First-principles data

formula; system; functional; remark; result
monoclinic HfO2(001) film on an amorphous SiO2 substrate; "O vacancy (charge +1; spin moment 1 μB; 5.9 Å into the monoclinic HfO2 from the interface; nearest its centre are Hf at 2.1 Å, Hf at 2.2 Å and Hf at 2.2 Å) in a stack"; PBEsol on HSE06 geometries; "atoms' shifts narrowly missed their lab check; one small model of the interface"; "initial-state shift in the 4f binding energy of one hafnium atom caused by the defect centered 2.1 Å away 0.27 eV; defect-induced ΔE_B(Hf 4f) (initial state, one atom 2.2 Å from the defect center, lower of 2 distinct values there) 0.15 eV; defect-induced Hf 4f XPS binding energy shift in the initial-state approximation for the one atom of the higher-valued of 2 types located 2.2 Å from the center of the defect 0.35 eV; initial-state shift in the 1s binding energy of one oxygen atom caused by the defect centered 2.3 Å away 0.53 eV; initial-state shift in the 1s binding energy of one oxygen atom caused by the defect centered 2.4 Å away 0.39 eV; initial-state shift in the 1s binding energy of one oxygen atom caused by the defect centered 2.5 Å away 0.36 eV"
HfO2/SiO2 on Si(001); "O vacancy (charge +1; spin moment 1 μB; 2.7 Å into the amorphous HfO2 from the SiO2/HfO2 interface nearest the channel's upper face; nearest its centre are Hf at 2.1 Å, Hf at 2.2 Å and O at 2.2 Å) in a stack"; PBEsol on HSE06 geometries; "atoms' shifts narrowly missed their lab check; one small model of the interface"; "initial-state shift in the 4f binding energy of one hafnium atom caused by the defect centered 2.1 Å away 0.26 eV; initial-state shift in the 4f binding energy of one hafnium atom caused by the defect centered 2.2 Å away 0.32 eV; initial-state shift in the 1s binding energy of one oxygen atom caused by the defect centered 2.2 Å away 0.66 eV; initial-state shift in the 4f binding energy of one hafnium atom caused by the defect centered 2.3 Å away 0.09 eV; initial-state shift in the 1s binding energy of one oxygen atom caused by the defect centered 2.4 Å away 0.36 eV; initial-state shift in the 1s binding energy of one oxygen atom caused by the defect centered 2.6 Å away 0.30 eV"
monoclinic HfO2(010) slab contacted on both sides by TiN(001); "interstitial H (4.2 Å into the monoclinic HfO2(010) from the electrode's outer plane; nearest its centre are H at 0.0 Å, Hf at 2.0 Å and Hf at 2.0 Å) in a stack"; PBEsol on r2SCAN geometries; "atoms' shifts narrowly missed their lab check; one small model of the interface; the stack has a lower, rebuilt form; includes a wider rearrangement of the stack; atoms move off their sites"; "defect-induced ΔE_B(Hf 4f) (initial state, one atom 2.0 Å from the defect center, lower of 2 distinct values there) -0.29 eV; defect-induced Hf 4f XPS binding energy shift in the initial-state approximation for the one atom of the higher-valued of 2 types located 2.0 Å from the center of the defect 0.57 eV; initial-state shift in the 1s binding energy of one oxygen atom caused by the defect centered 2.4 Å away 0.15 eV; defect-induced O 1s BE shift without final-state effects (one atom 2.6 Å from the defect center, 3rd highest signed value of the 3 site types there) -0.45 eV; defect-induced O 1s XPS binding energy shift in the initial-state approximation for an atom located 2.6 Å from the center of the defect, ranked 2nd of the 3 types there in descending order of value -0.22 eV; initial-state ΔBE(O 1s) due to the defect (single atom, highest ΔBE of 3 site types 2.6 Å from defect center) 0.54 eV"